1. CS2 in P4_2/mnm, #136: rVV10 theoretical smallest direct gap 2.630 eV